With GGA-PBE, we obtain for a film with its surfaces parallel to the (001) planes of SiO<sub>2</sub> (~9 Å thick, outermost O replaced by Se) an average nearest-neighbor distance of 1.697 Å, a thickness d from the bottommost to the topmost atom of 9.935 Å and a separation between a replacement atom and the closest atom in the rest of the thin film of 2.085 Å.
With GGA-PBE, we obtain for the PdNiGeSi (010) surface (#31) (film 17.1 angstroms in thickness) an average nearest-neighbor distance of 2.386 Å, a slab thickness between the outermost nuclei of 16.30 Å and a separation of the closest pair of atoms of 2.285 Å.